DFT results

* Bi3SbAs2Se3Te6, two-dimensional structure: DFT-PBEsol energy of mixing from BiSbSeTe2 and BiAsSeTe2 as such sheets 7.652 meV/atom